compound	symmetry	theory	result
Al2InScO6	P-3m1, No. 164	PBEsol	E_form -2.8 eV per atom
Ba2CaSn3O9	Cmmm	LDA	hole eff. mass (directional harmonic avg.) 0.988 m_e